Compound, Symmetry, System, Method, Remark, Result
monoclinic ordered Al0.75In0.25N, Cm, -, DFT-PBEsol, -, E_form -1.1 eV/atom
monoclinic AlSc2YN4, P2/m, "neutral V_Sc (site 2 of 2), supercell of 32 atoms", DFT-PBEsol, doubtful: the cell's symmetry or starting geometry may have kept it from a lower structure, "avg. 1NN radial relaxation around the defect (+ outward, − inward) 0.227 Å; maximum host-atom displacement Δr_max 0.337 Å"